Simulation summary

Q: What does r²SCAN+rVV10//rev-vdW-DF2 give for CHCHCCH on Pt(111) (remark: the same calculation in rev-vdW-DF2 missed its lab check)?
A: The reaction energy of formation from gaseous CH4 and gaseous H2 is 4.46 eV.

Q: What does optB88-vdW//rev-vdW-DF2 give for CH3CHC adsorbed on Al/Cu-terminated η2-CuAl (001) (b < c < a axis convention) (remark: the same calculation in rev-vdW-DF2 missed its lab check)?
A: The reaction energy of formation from gaseous CH4 and gaseous H2 is 3.05 eV.